Simulation summary

With HSE06, we obtain for Si on O's site in HfZrO4 (Cmmm) (on the 4g site with 1 Hf + 2 Zr neighbours at a mean 2.10 Å) (remark: an unsure finite-size correction; the host's gap may be too narrow) a trap level Et − Ev (+6/+4) of 2.94 eV and a trap depth Ec − Et (+6/+4) of 2.38 eV.